Calculated properties

Crystal  System  Method  Remark  Etch product desorption energy [eV]
fluorinated rutile SnO2(110), with 9.3 F per nm²  reaction Sn(OCH3)2* + 2 F* → Sn vacancy + SnF2(OCH3)2(g) at a top Sn atom (originally bonded to 5 O and 1 F), 1.29 nm² cell  RPBE//r2SCAN+rVV10  not checked against measurements; a state may be metastable; its electronic state is in doubt; sensitive to the slab's thickness  0.58
fluorinated (-111) surface of monoclinic HfO2 with 18.3 F atoms per nm²  reaction Hf(hfac)2* + 2 F* → Hf vacancy + HfF2(hfac)2(g) at a top Hf atom (originally bonded to 6 F; already out on the surface, 6.3 Å from its lattice site), after surface restructuring, in a cell of 1.31 nm²  HSE06-D3(BJ)//r2SCAN+rVV10  not checked against measurements; crowded by its periodic images; the surface has many rebuilt forms, and lower ones may exist; the surface is metastable, as it has a lower form  3.28
clean CoO(100) surface  reaction CoCl2(PMe3)2* + 2 H* (on O) → Co vacancy holding 2 H + CoCl2(PMe3)2(g) at a top Co atom (originally bonded to 5 O), surface area of 1.42 nm² per cell  HSE06-D3(BJ)//r2SCAN+rVV10  not checked against measurements; a structure isn't fully relaxed; another spin state is close in energy  2.48
MnCl2(10-14) surface  reaction Mn(CNCH3)2* + 2 Cl* → Mn vacancy + MnCl2(CNCH3)2(g) at a top Mn atom (originally bonded to 5 Cl), surface area of 1.58 nm² per cell  r2SCAN+rVV10  not checked against measurements; a state may be metastable  2.50